Simulation summary

1. (101) surface of α-cristobalite SiO₂ with 4.9 Q³ silanols/nm², band of the O-H stretch of OH bonded to Si (one mode per cell) at the reacting site before the step B-O-H* + HfCl4 → B-O-HfCl3* + HCl (earlier: BCl3 binds at O-H and loses Cl as HCl, then H2O replaces the grafted group's Cl with OH, releasing HCl (twice)), in-plane cell area of 1.6 nm²: r2SCAN+rVV10 (remark: such values missed their lab check in r2SCAN+rVV10) harm. freq. 3769 1/cm, fundamental frequency in the Morse oscillator model 3579 1/cm, harmonic vibrational frequency upon H-to-D isotopic substitution 2745 1/cm
2. 4H-carborundum, sulfur-nitrogen pair (S_C–Nᵢ), 4H polytype, charge +1, C1 symmetry, local vibrational mode: the highest of 2 found about its light atoms, an asymmetric C-N-Si stretch: HSE06 at r2SCAN's lattice harm. freq. 1340 1/cm
3. clean Si(001)-2×1, band of the symmetric Sn-H stretch of SnH3 bonded to Ge (one mode per cell) at the reacting site after the step SnH4(g) → SnH3* + H* (at neighbouring atoms of two dimers in one row (bare Ge and bare Ge)), 2.4 nm² cell: r2SCAN+rVV10 (remark: the product may have lower forms) harm. freq. 1903 1/cm, fundamental frequency in the Morse oscillator model 1838 1/cm, harmonic vibrational frequency upon H-to-D isotopic substitution 1349 1/cm